Calculated properties

We ran r²SCAN on vacancy-compensated Al-doped Pca2₁ Hf0.5Zr0.5O2, Al on 6.25% of cation sites and vacancies on 1.56% of O sites ((111) film at +2% biaxial strain, one quasi-random Hf15Zr15Al2O63 cell, uniform polarization reversal through the tetragonal structure) (remark: not checked against measurements; the tetragonal structure is distorted) and found that its polarization switching barrier is 40.2 meV per formula unit, its relative energy of the reversed state (initial state = 0, dopants not redistributed) is 35.2 meV per formula unit and its spontaneous polarisation along c, taken as half the switched charge is 33.3 μC/cm².
We ran optB88-vdW on rev-vdW-DF2 geometries on an ordered monolayer of C6H6O (R-OH → RO* + ½ H2, R = phenyl) on clean Cu(111) (4.55 molecules per nm², 2 per cell) (remark: not checked against measurements; noisy by about 0.05 eV) and found that its work function of the bare surface is 5.08 eV.
We ran r2SCAN with half a core hole on an O atom (neighbours Ga at 1.85 Å (which has 4 O), Zn at 1.87 Å (3 O), Ga at 2.13 Å (5 O), In at 2.28 Å (6 O)) in low-density amorphous InGaZnO4 (5.53 g/cm³) (defect-free, quenched sample 3, 1 eV broadening, energy scale calibrated to ZnO's measured peak) (remark: such values missed their lab check; a learned potential made the glass) and found that its oxygen K-edge XAS onset (0.25 Mb cross-section threshold) is 532.79 eV, its O K-edge XAS centroid (528–548 eV) is 539.19 eV, its oxygen K-edge absorption peak energy (1st of 2 peaks) is 534.5 eV and its E_peak (O K-edge XAS, 2nd of 2 peaks) is 538.8 eV.
We ran ωB97M(2)//PBE0-D3(BJ) on the gas-phase reaction B(NEt2)3 + H2O → B(NEt2)2(OH) + HNEt2 (remark: not checked against measurements; the barrier from the reactants' complex may be much higher) and found that its enthalpy of activation at 298 K (one step, relative to separated reactants) is 104.6 kJ/mol.